Simulation summary

SiO2 (P213), neutral Si vacancy (site 1 of 2), 24-atom cell, Si-rich by PBE+D3(BJ) (remark: doubtful: it includes the strain energy of another functional's geometry) => ΔE<sub>f</sub> 15.23 eV
rhombohedral Hf<sub>2</sub>CN (R-3m, no. 166), P substitutional on C (P<sub>C</sub>), substitution level 1/7 by GGA-PBE => N(E) within ~0.4 eV of E<sub>F</sub> 0.219 states/eV per atom
AuAlGa (F-43m), (110) surface, 4.3 Å film by PBEsol+D3(BJ) => N(E) within ~0.2 eV of E<sub>F</sub> 0.461 states/eV per atom
rhombohedral ordered LiTa<sub>0.5</sub>Nb<sub>0.5</sub>O<sub>3</sub> (R3, no. 146), neutral Li-on-Ta antisite (Li<sub>Ta</sub>), 40-site supercell, all Δμ = 0 relative to the elemental phases by GGA-PBEsol => ΔE<sub>f</sub> 12.99 eV